{"formula": "YScGa₄N₆", "sg": "Cm, No. 8", "case": "C replacing N (site 3 of 4), 16.7% C substitution", "xc": "PBE", "lattice constant a [Å]": 5.907, "lattice constant b [Å]": 10.41, "lattice constant c [Å]": 5.194, "mean distance from the doped site to its 4 nearest neighbours [Å]": 2.218, "change in volume per atom [%]": 1.496}
{"formula": "ordered MoSe₀.₂₅Te₁.₇₅", "sg": "P3m1, No. 156", "xc": "r²SCAN+rVV10", "lattice constant a [Å]": 3.516, "lattice constant c [Å]": 28.14}
{"formula": "L10-ordered IrMn", "case": "Ti replacing Mn, 1/16 substitution", "xc": "PBE", "lattice constant a [Å]": 2.727, "lattice constant c [Å]": 3.609, "mean distance from the doped site to its 12 nearest neighbours [Å]": 2.703, "change in volume per atom [%]": 1.071}
{"formula": "Ga₂Al₂AsP₃", "sg": "Fmm2, No. 42", "case": "Cd replacing Al, 1/8 substitution", "xc": "PBEsol", "lattice constant a [Å]": 7.822, "lattice constant b [Å]": 7.768, "lattice constant c [Å]": 11.12, "mean distance from the doped site to its 4 nearest neighbours [Å]": 2.522, "change in volume per atom [%]": 1.103}
{"formula": "RhTaO4", "sg": "I41md", "xc": "PBEsol", "lattice constant a [Å]": 6.692, "lattice constant c [Å]": 5.952, "density [g/cm³]": 8.669, "mean distance to the nearest neighbour [Å]": 1.963, "mean distance from Rh to its 6 nearest neighbours [Å]": 2.018}
{"formula": "Cd6S5Se", "sg": "P3m1", "case": "Ag substituting for Cd (site 3 of 6), 4.17% Ag", "xc": "PBEsol", "lattice constant a [Å]": 4.141, "lattice constant c [Å]": 20.38, "mean distance from the doped site to its 4 nearest neighbours [Å]": 2.506, "change in volume per atom [%]": -0.517}
{"formula": "ordered Hf₀.₅Zr₀.₅N", "sg": "P-6m2, No. 187", "case": "O replacing N, doped with 5.56% oxygen and biaxially strained by -1.2% in the (0001) plane", "xc": "PBEsol", "lattice constant a [Å]": 3.104, "lattice constant c [Å]": 5.452, "mean distance from the doped site to its 6 nearest neighbours [Å]": 2.284, "change in volume per atom [%]": 0.107}
{"formula": "NiAs", "case": "(11-20)-oriented film, roughly 7 angstroms thick", "xc": "PBE", "lattice constant a [Å]": 5.040, "lattice constant b [Å]": 6.334, "mean distance to the nearest neighbour [Å]": 2.358, "height between the outermost atoms [Å]": 5.580}
{"formula": "Hf3SnO8", "sg": "Immm", "xc": "r²SCAN", "lattice constant a [Å]": 6.414, "lattice constant b [Å]": 6.782, "lattice constant c [Å]": 6.818}
{"formula": "Bi2S3", "sg": "R-3m", "xc": "PBE+D3(BJ)", "lattice constant a [Å]": 4.011, "lattice constant c [Å]": 27.35, "density [g/cm³]": 6.722, "mean distance to the nearest neighbour [Å]": 2.777, "mean spacing of the layers [Å]": 9.116, "lab value": "Bi2S3 (orthorhombic, Pnma): density = 6.78 g/cm³ (298 K)"}
{"formula": "β-Ge₃N₄", "case": "Al replacing Ge, 16.7% Al substitution", "xc": "PBEsol", "lattice constant a [Å]": 8.101, "lattice constant c [Å]": 3.078, "mean distance from the doped site to its 4 nearest neighbours [Å]": 1.850, "change in volume per atom [%]": 0.780}
{"formula": "α-quartz GeO2", "sg": "P3221", "xc": "PBEsol", "lattice constant a [Å]": 4.988, "lattice constant c [Å]": 5.691, "lab value": "a = 4.97, c = 5.65 Å (low-quartz structure, hexagonal)"}
{"formula": "CoCuAl₄", "sg": "I422, No. 97", "xc": "PBEsol", "lattice constant a [Å]": 5.879, "lattice constant c [Å]": 4.839, "density [g/cm³]": 4.575, "mean distance to the nearest neighbour [Å]": 2.473, "mean distance from Co to its 10 nearest neighbours [Å]": 2.483}
{"formula": "ordered Ge₀.₇₅Si₀.₂₅", "sg": "P3m1, No. 156", "case": "As replacing Ge (site 4 of 6), 4.17% As substitution", "xc": "PBEsol", "lattice constant a [Å]": 3.964, "lattice constant c [Å]": 12.99, "mean distance from the doped site to its 4 nearest neighbours [Å]": 2.503, "change in volume per atom [%]": 0.610}
{"formula": "4H-Cu", "case": "substitutional Zn (site 1 of 2), 6.25% Zn substitution", "xc": "PBE", "lattice constant a [Å]": 2.577, "lattice constant c [Å]": 8.427, "mean distance from the doped site to its 12 nearest neighbours [Å]": 2.586, "change in volume per atom [%]": 0.995}
{"formula": "PtNi₃Si₈", "sg": "P4/mmm, No. 123", "case": "Fe replacing Ni (site 1 of 2), 1/6 substitution", "xc": "PBE", "lattice constant a [Å]": 3.866, "lattice constant c [Å]": 11.23, "mean distance from the doped site to its 8 nearest neighbours [Å]": 2.329, "change in volume per atom [%]": -1.249}
{"formula": "Hf₃TiS₄Se₄", "sg": "P3m1, No. 156", "xc": "PBE+D3(BJ)", "lattice constant a [Å]": 3.615, "lattice constant c [Å]": 23.48}
{"formula": "NaFeO₂", "sg": "C2/m, No. 12", "case": "Cd replacing Fe, 1/8 substitution", "xc": "PBE", "lattice constant a [Å]": 5.476, "lattice constant b [Å]": 3.035, "lattice constant c [Å]": 5.723, "mean distance from the doped site to its 6 nearest neighbours [Å]": 2.298, "change in volume per atom [%]": 2.726}
{"formula": "BiSbSe₃", "sg": "R3m, No. 160", "xc": "PBE+D3(BJ)", "lattice constant a [Å]": 4.085, "lattice constant c [Å]": 28.23}
{"formula": "ordered Ge₀.₅Si₀.₅O₂", "sg": "I4₁md, No. 109", "case": "Sb replacing Ge, 1/6 substitution", "xc": "PBEsol", "lattice constant a [Å]": 6.172, "lattice constant c [Å]": 5.657, "mean distance from the doped site to its 6 nearest neighbours [Å]": 2.035, "change in volume per atom [%]": 4.082}
{"formula": "ZnSnO₃", "sg": "R32, No. 155", "xc": "PBE", "lattice constant a [Å]": 5.342, "lattice constant c [Å]": 14.41}
{"formula": "ordered MoS₀.₅Se₁.₅", "sg": "P3m1, No. 156", "case": "Br replacing S, 1/4 substitution", "xc": "r²SCAN+D3(BJ)", "lattice constant a [Å]": 3.285, "lattice constant c [Å]": 12.90, "mean distance from the doped site to its 3 nearest neighbours [Å]": 2.641, "change in volume per atom [%]": 1.627}
{"formula": "A15 Nb₃Ga", "case": "W replacing Nb, 1/24 substitution", "xc": "PBE", "lattice constant a [Å]": 5.168, "mean distance from the doped site to its 14 nearest neighbours [Å]": 2.980, "change in volume per atom [%]": -0.456}
{"formula": "ordered Ga₀.₅In₀.₅N", "sg": "P3m1, No. 156", "xc": "PBEsol", "lattice constant a [Å]": 3.355, "lattice constant c [Å]": 5.496}